First-principles data

Calculations on Pt12SnPb3 (Im-3m) with PBEsol yield a mixing energy relative to Pt$_{3}$Sn and Pt$_{3}$Pb in the Pm$\bar{3}$m structure of 0.830 meV atom⁻¹.